DFT results

Crystal  System  Method  Remark  Reaction energy (from the separated reactants to the product) [eV]
clean InN(0001)-2×2 with In adatoms  reaction NH2N(CH3)2(g) → NH2* + N(CH3)2* (dissociative adsorption; NH2 goes to the In rest atom and N(CH3)2 to the In adatom) at an adatom and the nearest rest atom (bare In and bare In), 1.30 nm² cell  HSE06-D3(BJ)//r²SCAN+rVV10  not checked against measurements; its electronic state is in doubt  -2.77